Formula & Functional & Remark & k$_{hop}$ per path along the easiest direction (T = 25 °C) [s⁻¹] & k$_{hop}$ per path along the easiest direction (T = 100 °C) [s⁻¹] & k$_{hop}$ per path along the easiest direction (T = 250 °C) [s⁻¹] & k$_{hop}$ per path along the easiest direction (T = 400 °C) [s⁻¹] \\
\hline
isolated Al atom on a single WS$_2$ layer & transition-state theory on PBEsol with r2SCAN+rVV10's prefactor & the same calculation in r2SCAN+rVV10 missed its lab check on barriers & 9.5e+08 & 5e+09 & 3.3e+10 & 9.3e+10 \\